HSE06 ΔSCF on r2SCAN+rVV10 geometries run on fluorinated monoclinic HfO2(-111), with 18.3 F per nm², N atom (bonded to 2 N, and to Hf of the surface) of intact adsorbed benzotriazole, coverage 0.76 per nm² (remark: not checked against measurements; the surface is metastable, as it has a lower form; a bond of the surface opens) finished: core-level N 1s binding-energy shift (relative to N bonded to 2 N in gaseous benzotriazole) = 1.85 eV
r2SCAN ΔSCF run on wurtzite AlN [P63mc], O on N's site next to Sc on Al's site, charge +1, atom: N with 3 Al at 1.87 to 1.88 Å and 1 Sc at 2.02 Å, 2.0 Å from the defect (remark: such values missed their lab check) finished: N 1s core-level shift relative to the perfect crystal = 0.17 eV, initial-state contribution to the N 1s core-level shift relative to the perfect crystal = 0.32 eV, ΔEB(N 1s) due to final-state effects (vs. the pristine host) = -0.15 eV
r2SCAN ΔSCF on r2SCAN+rVV10 geometries run on clean Ge(100)-p(2×2) surface with asymmetric dimers, N atom (in C2H6N; bonded to 2 C, and to Ge of the surface) of the adsorbed product of the step Hf(NMe2)3* → Hf(NMe2)2* + NMe2* (earlier: Hf(NMe2)4 dissociates at its bond to NMe2), adsorption density 0.78 nm⁻² (remark: not checked against measurements; the product may have lower forms) finished: ΔEB(N 1s) vs. N bonded to 2 C and 1 Hf in Hf(NMe2)4(g) = -0.23 eV, N 1s core-level shift in the initial-state approximation, referenced to N bonded to 2 C and Hf in gas-phase Hf[N(CH3)2]4 = 1.53 eV, N 1s BE shift, final-state part (ref. N bonded to 2 C and Hf in TDMAH gas) = -1.76 eV
HSE06 ΔSCF run on Si3N4 on Si(001), N atom (bonded to 3 Si at 1.71 to 1.79 Å; 4.9 Å from the defect's centre; 0.2 Å into the amorphous Si3N4 from the interface) at interstitial H (charge -1; 0.8 Å into the Si from the interface) in a stack (remark: atoms' shifts narrowly missed their lab check; one small model of the interface) finished: N 1s chemical shift relative to the same atom in the absence of the defect = -0.31 eV
HSE06 ΔSCF on r2SCAN+rVV10 geometries run on α-cristobalite SiO2(101) with 4.9 single silanols per nm², N atom (in C4H11N2Sb; bonded to 2 C and Sb) of the adsorbed product of the step O-Sb(NMe2)2* + H → O-Sb(NMe2)(NMeCH2)* + H2 (earlier: Sb(NMe2)3 binds at O-H and loses NMe2 as HNMe2), coverage 0.61 per nm² (remark: not checked against measurements; the product may have lower forms; less sure, as electrons probably drifted into a level that the hole pulls down) finished: core-level N 1s binding-energy shift (relative to N bonded to 2 C and Sb in gaseous Sb(NMe2)3) = 1.20 eV
HSE06 ΔSCF on r2SCAN+rVV10 geometries run on amorphous Si3N4 with 4.3 F and 4.3 NH per nm², N atom (bonded to 2 C and Hf; one of 3 alike) of intact adsorbed Hf(NMe2)4, coverage 0.86 per nm² (remark: not checked against measurements; one small patch, and a learned potential made the glass; the surface is metastable, as it has a lower form) finished: ΔEB(N 1s) vs. N bonded to 2 C and 1 Hf in Hf(NMe2)4(g) = -0.12 eV
r2SCAN ΔSCF on r2SCAN+rVV10 geometries run on bare GaN (10-10) substrate, N atom (bonded to 2 C and Si, and to Ga of the surface) of intact adsorbed SiMe3(NMe2), adsorption density 1.01 nm⁻² (remark: not checked against measurements; at best metastable, as a reacted form is lower) finished: N 1s core-electron binding energy (CEBE) relative to that of N with 2 C and one Si as bonded neighbours in the free Me3SiNMe2 molecule = 1.01 eV, initial-state N 1s binding-energy shift vs. N bound to 2 C and Si in gas-phase (dimethylamino)trimethylsilane (DMATMS) = 2.78 eV, electronic relaxation component of the N 1s core-electron binding energy (CEBE) shift from N coordinated by 2 C and one Si in gas-phase N,N-dimethyltrimethylsilylamine = -1.77 eV
RPBE ΔSCF on r2SCAN+rVV10 geometries run on 0.5 ML O(3-fold hollow)/W(110)-(2×1), N atom (in C2H6N; bonded to 2 C, and to 2 W of the surface) of the adsorbed product of the step Hf(NMe2)4 → Hf(NMe2)3* + NMe2*, adsorption density 0.88 nm⁻² (remark: not checked against measurements; the product may have lower forms) finished: N 1s core-level shift relative to N bonded to 2 C and Hf in gas-phase Hf(NMe2)4 (adsorbate-free surface's work function added) = 0.53 eV
PBEsol ΔSCF on r2SCAN+rVV10 geometries run on am-InGaZnO4 with a surface OH concentration of 6.9 per nm², N atom (in C4H13N2OZr; bonded to 2 C and Zr, and to Ga of the surface) of the adsorbed product of the step O-Zr(NMe2)3* + H2O → O-Zr(NMe2)2(OH)* + HNMe2 (earlier: Zr(NMe2)4 binds at O-H and loses NMe2 as HNMe2), adsorption density 0.86 nm⁻² (remark: not checked against measurements; one small patch, and a learned potential made the glass; the surface is metastable, as it has a lower form; the product may have lower forms) finished: core-level shift (CLS) of N 1s relative to N with 2 C and one Zr as bonded neighbours in the isolated Zr(NMe2)4 molecule = 0.61 eV
r2SCAN ΔSCF on r2SCAN+rVV10 geometries run on hydroxylated monoclinic ZrO2(001), with 7.5 bridging OH per nm², N atom (in C12H29N3Ta; bonded to 2 C and Ta) of the adsorbed product of the step O-H* + Ta(NtBu)(NEt2)3 → O-Ta(NtBu)(NEt2)2* + HNEt2, coverage 0.93 per nm² (remark: not checked against measurements; the product may have lower forms) finished: ΔEB(N 1s) w.r.t. N bonded to 2 C and Ta in gas-phase Ta(NtBu)(NEt2)3 = -0.42 eV, initial-state part of the N 1s shift (relative to N bonded to 2 C and Ta in gaseous Ta(NtBu)(NEt2)3) = 0.53 eV, final-state (screening) part of the N 1s shift (relative to N bonded to 2 C and Ta in gaseous Ta(NtBu)(NEt2)3) = -0.95 eV
RPBE ΔSCF on r2SCAN+rVV10 geometries run on clean Mo(110) surface, N atom (in C4H12N2Ti; bonded to 2 C and Ti, and to Mo of the surface) of the adsorbed product of the step Ti(NMe2)3* → Ti(NMe2)2* + NMe2* (earlier: Ti(NMe2)4 dissociates at its bond to NMe2), adsorption density 0.89 nm⁻² (remark: not checked against measurements; the product may have lower forms) finished: N 1s binding energy shift with respect to N bound to 2 C and one Ti in gas-phase TDMAT (work function of the adsorbate-free surface added) = 0.23 eV
HSE06 ΔSCF on r2SCAN+rVV10 geometries run on α-Al2O3 (0001) (hydroxylated, bridging OH: 15.3 nm⁻²), N atom (in a molecule with no bond to the surface; bonded to 2 C and Ta; N-C 1.45 Å, N-Ta 1.98 Å) of intact adsorbed Ta(NMe2)5, adsorption density 0.73 nm⁻² (remark: not checked against measurements) finished: core-level N 1s binding-energy shift (relative to N bonded to 2 C and Ta in gaseous Ta(NMe2)5, 1.45, 1.45 and 1.98 Å from its heavy neighbours) = -0.59 eV